DFT results

Calculations on antipolar Pbca HfO2 doped with 6.25 cat.% Ce that successively fills adjacent cation planes perpendicular to the b axis of the polar phase (stress-free, Hf30Ce2O64 cell) with r2SCAN+rVV10 yield an effective coordination number of Ce of 6.8, a mean bond length of Ce of 2.264 Å, an effective coordination number of Hf of 6.9, a mean bond length of Hf of 2.137 Å, an effective coordination number of O of 3.4 and a mean bond length of O of 2.140 Å.
With r2SCAN+rVV10, we obtain for Hf0.5Zr0.5O2 in the polar orthorhombic Pca2_1 structure with La replacing 12.5% and Ce replacing 6.25% of the cations, charge-balanced by vacancies on 3.12% of the O sites (stress-free, one quasi-random Hf13Zr13La4Ce2O62 cell) (remark: the polar phase is strongly distorted) an effective coordination number of Ce of 7.4, a mean bond length of Ce of 2.324 Å, an effective coordination number of O of 3.3 and a mean bond length of O of 2.162 Å.
Calculations on Pca2₁ ZrO2 with 12.5% Ce on the cation sites ((001) film at 0% biaxial strain, one quasi-random Zr28Ce4O64 cell) with r2SCAN+rVV10 yield an effective coordination number of Ce of 6.8, a mean bond length of Ce of 2.273 Å, an effective coordination number of Zr of 6.7, a mean bond length of Zr of 2.150 Å, an effective coordination number of O of 3.4 and a mean bond length of O of 2.160 Å.
With r2SCAN+rVV10, we obtain for Ce-doped antipolar orthorhombic Pbca Hf0.5Zr0.5O2 with 6.25% of the cation sites occupied by Ce (clamped to the polar phase's (111) plane at +2% biaxial strain, in its own lowest orientation, one quasi-random Hf15Zr15Ce2O64 cell) an effective coordination number of Ce of 6.8, a mean bond length of Ce of 2.284 Å, an effective coordination number of Hf of 6.8, a mean bond length of Hf of 2.152 Å, an effective coordination number of Zr of 6.8 and a mean bond length of Zr of 2.165 Å.
With r2SCAN+rVV10, we obtain for La,Ce-codoped m-Hf0.5Zr0.5O2 (P21/c), 6.25% La and 3.12% Ce per cation site, compensating V_O on 1.56% of O sites (stress-free, one quasi-random Zr15Hf14La2CeO63 cell) an effective coordination number of Ce of 6.3, a mean bond length of Ce of 2.267 Å, an effective coordination number of O of 3.3 and a mean bond length of O of 2.146 Å.
With r2SCAN+rVV10, we obtain for Ce-substituted Hf0.5Zr0.5O2 with the tetragonal P42/nmc structure and an Ce cation fraction of 25% (stress-free, one quasi-random Hf12Zr12Ce8O64 cell) an effective coordination number of Ce of 7.6, a mean bond length of Ce of 2.309 Å, an effective coordination number of Hf of 6.5, a mean bond length of Hf of 2.142 Å, an effective coordination number of Zr of 6.5 and a mean bond length of Zr of 2.155 Å.
Calculations on tetragonal (P42/nmc) ZrO2 with Ce on 6.25% of the cation sites (clamped to the polar phase's (001) plane at +1% biaxial strain, in its own lowest orientation, one quasi-random Zr30Ce2O64 cell) with r2SCAN+rVV10 yield an effective coordination number of Ce of 7.3, a mean bond length of Ce of 2.300 Å, an effective coordination number of Zr of 6.1, a mean bond length of Zr of 2.146 Å, an effective coordination number of O of 3.1 and a mean bond length of O of 2.154 Å.
Calculations on polar orthorhombic (Pca21) HfO2 with 12.5% Ce on the cation sites, the dopants filling adjacent cation planes in turn, normal to the a axis (stress-free, Hf28Ce4O64 cell) with r2SCAN+rVV10 yield an effective coordination number of Ce of 6.7, a mean bond length of Ce of 2.261 Å, an effective coordination number of Hf of 6.8, a mean bond length of Hf of 2.137 Å, an effective coordination number of O of 3.4 and a mean bond length of O of 2.147 Å.
Calculations on Ce:HfO2 in the non-polar Pbcn phase, 9.38% Ce on cation sites (stress-free, one quasi-random Hf29Ce3O64 cell) with r2SCAN+rVV10 yield an effective coordination number of Ce of 6.0, a mean bond length of Ce of 2.246 Å, an effective coordination number of Hf of 5.8, a mean bond length of Hf of 2.083 Å, an effective coordination number of O of 2.9 and a mean bond length of O of 2.092 Å.
Calculations on monoclinic (P21/c) Hf0.5Zr0.5O2 with Ce on 12.5% of the cation sites (clamped to the polar phase's (001) plane at -2% biaxial strain, in its own lowest orientation, one quasi-random Hf14Zr14Ce4O64 cell) with r2SCAN+rVV10 (remark: the monoclinic phase is strongly distorted) yield an effective coordination number of Ce of 6.5, a mean bond length of Ce of 2.245 Å, an effective coordination number of Hf of 6.6, a mean bond length of Hf of 2.115 Å, an effective coordination number of Zr of 6.6 and a mean bond length of Zr of 2.129 Å.
Calculations on Ce-doped antipolar orthorhombic Pbca Hf0.5Zr0.5O2 with 9.38% of the cation sites occupied by Ce (stress-free, one quasi-random Zr15Hf14Ce3O64 cell) with r2SCAN+rVV10 yield an effective coordination number of Ce of 6.8, a mean bond length of Ce of 2.266 Å, an effective coordination number of Hf of 6.9, a mean bond length of Hf of 2.139 Å, an effective coordination number of Zr of 6.8 and a mean bond length of Zr of 2.152 Å.
Calculations on Ce-substituted anatase TiO2 (1 Ce on Ti sites per 16 formula units) (stress-free, space group C2) with r2SCAN+rVV10 (remark: not checked against measurements) yield an effective coordination number of Ce of 5.9, a largest displacement of Ce from its ideal site of 0.01 Å and a largest displacement of O from its ideal site of 0.24 Å.